Computed values

CsSrSbCl₆ [P312]
functional: r²SCAN+rVV10
E(VB) − E(VB−1): 1.27 eV

SrAu₂Se₂ [I4₁/amd]
functional: r²SCAN+rVV10
E(VB) − E(VB−1): 0.00 eV

(N2H6)Cl2 [Pa-3]
functional: r²SCAN+rVV10
E(VB) − E(VB−1): 0.00 eV

InAlP₂ [I-42d]
functional: r²SCAN
E(VB) − E(VB−1): 0.00 eV

Mg3N2 [Ia-3]
functional: r²SCAN
E(VB) − E(VB−1): 0.00 eV

Na₂MgThS₄ [P2/m]
functional: r²SCAN
E(VB) − E(VB−1): 0.08 eV

C₁₀H₂₀N₄O₃ [P-1]
functional: r²SCAN+rVV10
E(VB) − E(VB−1): 0.09 eV

MgCdTi₂O₆ [R3]
functional: r²SCAN
E(VB) − E(VB−1): 0.03 eV